First-principles data

We ran LAK on r2SCAN geometries on a Ga atom (bonded to 5 O at 1.86 to 2.23 Å) in amorphous In-Ga-Zn oxide (In:Ga:Zn = 1:3:2) (defect-free, quenched sample 5) (remark: such values missed their lab check; a learned potential made the glass) and found that its ⁷¹Ga quadrupole coupling C_Q (eQV_zz/h) is -14.6 MHz.